Calculated properties

When CaPbSnSe₃ (space group P3m1) (temperature: 600, bands: hse06, carriers: electrons, doping: 19) is calculated with r2SCAN's bands fitted to HSE06's (with spin-orbit coupling), the input bandgap (HSE06+SOC) is 0.76 eV.